Calculations on the reaction O-[C5H13O2Si]* + Mo(NtBu)2(NMe2)2 → O-Mo(NtBu)2(NMe2)* + [C5H13O2Si]NMe2 (Mo(NtBu)2(NMe2)2 = bis(tert-butylimido)bis(dimethylamido)molybdenum) at a full inhibitor layer of trimethoxy(propyl)silane (bound by Si(nPr)(OMe)3 + H* → SiC5H13O2* + CH4O; 2.8 per nm²), less one molecule per cell, on OH-terminated amorphous SiO<sub>2</sub> (4.1 OH nm⁻²) (1.45 nm² of surface per supercell) with HSE06-D3(BJ)//r²SCAN+rVV10 (remark: not checked against measurements; one patch of a glass that a learned potential made; the separated products may be too high; the slab has a lower form) yield an energy of the separated products relative to the separated reactants of 0.66 eV.
Calculations on the gas-phase dissociative electron attachment e⁻ + SnMe(NMe2)2 → SnMe(NMe2) + NMe2⁻ with B2GP-PLYP-D3(BJ)//ωB97X-D3(BJ) (remark: not checked against measurements) yield a thermochemical reaction threshold ΔE(0 K) of 0.55 eV.
Calculations on a threefold-coordinated C atom (Si_3≡C•) near the interface of SiO<sub>2</sub> on polar 4H-SiC faces (0.8 Å into the 4H-SiC from interface 2, the C face, (000-1), of 4H-SiC against SiO2, total charge 0, reaction: C• + H2 → C-H + H) with r²SCAN + harmonic transition-state theory (remark: one path at one site in one model; the products have a lower arrangement; only H's modes are counted; no tunnelling; the same calculation in HSE06 missed its lab check) yield a reverse H/D kinetic isotope effect at 125 °C of 2.1 and a reverse H/D kinetic isotope effect at 400 °C of 1.7.
Calculations on scandium-doped Hf<sub>0.5</sub>Zr<sub>0.5</sub>O<sub>2</sub>, antipolar orthorhombic phase (Pbca), 6.25% of cation sites doped, 1.56% of oxygen sites vacant as compensation (in-plane lattice fixed to the polar phase's (001) plane at +3% biaxial strain, most stable orientation of this phase, one Hf<sub>15</sub>Zr<sub>15</sub>Sc<sub>2</sub>O<sub>63</sub> special quasirandom structure) with HSE06 on r²SCAN+rVV10 geometries (remark: not checked against measurements) yield a HOMO energy relative to the polar Pca2_1 film, anion-aligned of -0.03 eV and a CBO with respect to the polar Pca21 film, aligned at the anions of 0.10 eV.